Simulation summary

crystal	system	functional	remark	result
monoclinic hafnia	Bᵢ defect, net spin 1 μB at charge 0 and 0 μB at charge -1	HSE	one charge is never the lowest (negative U); one vibration describes it poorly; the host also self-traps holes; such barriers missed their lab check, and real ones can be far lower	hole capture barrier from Marcus theory (initial charge state -1) 2.09 eV
silicon-I	Mn_Si defect, net spin 2 μB at charge +1 and 3 μB at charge 0	r²SCAN	may be a broken-symmetry spin state; such barriers missed their lab check, and real ones can be far lower	hole capture barrier from Marcus theory (initial charge state 0) 0.02 eV